DFT results

C$_{4}$CsO$_{4}$Rb$_{3}$ (space group Amm2, #38) | HSE06 (remark: doubtful: the cell and its end members may not have kept one structure) | mixing enthalpy with respect to I4/mmm CsCO and I4/mmm RbCO 6.216 meV/atom